| crystal | symmetry | case | theory | result |
|---|---|---|---|---|
| 3R-MoS2 | R3m | N on S's site, site 3a at 0 0 0.25, in the growth that favours it most | r2SCAN+rVV10 with HSE06 band edges | formation energy with Fermi level at valence band top (charge 0) 1.65 eV; formation energy with Fermi level at valence band top (charge -1) 1.80 eV |
| HfxCr1−xO2 (x = 0.875) | P21/c | disordered solid solution | r2SCAN | volume 11 Å³/atom |
| CuPt-ordered In0.5Ga0.5P | - | P on the Ga site (PGa) | r2SCAN with HSE06 band edges | unpaired electrons (charge +2) 0.00; unpaired electrons (charge +1) 1; unpaired electrons (charge 0) 0.00 |
| triclinic C12H12BN8Tl (001) surface | P-1 | H (out of NH) termination above half a plane of C2H2, C, H, N (out of NH) and Tl, from the bulk band edges | HSE06 | ionization potential 5.9 eV |
| alpha-Si3N4 | - | Ca dopant on a Si site (CaSi), multiplicity 6, Wyckoff letter c, fractional position 0.08, 0.51, 0 | HSE06 | zero phonon line (electron capture at charge -1) 3.38 eV; relaxation energy (electron capture at charge -1) 0.98 eV; mean phonon energy (electron capture at charge -1) 91 meV; lower bound on the Huang Rhys factor (electron capture at charge -1) 10.7; classical barrier to nonradiative capture (electron capture at charge -1) 1.48 eV; emission peak if radiative (electron capture at charge -1) 2.41 eV |
| stibnite Sb2S3 | Pnma | Sb on S's site, site 4c at 0.38 0.25 0.56 | r2SCAN+rVV10 with HSE06 band edges | transition level above valence band (+3/+1) 0.68 eV; transition level below conduction band (+3/+1) 1.15 eV; transition level above valence band (+1/-1) 1.02 eV; transition level below conduction band (+1/-1) 0.80 eV |
| tetragonal Cu2MoSe4 | P-42m | interstitial Se (Se_i) | r2SCAN+rVV10 with HSE06 band edges | zero phonon line (electron capture at charge +1) 0.93 eV; relaxation energy (electron capture at charge +1) 0.18 eV; emission peak if radiative (electron capture at charge +1) 0.75 eV; emission width at 300 K (electron capture at charge +1) 0.23 eV |
| eta′-Cu6Sn5 (510) surface | - | CuSn3 termination above 2 Sn | r2SCAN | tensile surface stress averaged over directions 1.8 N/m |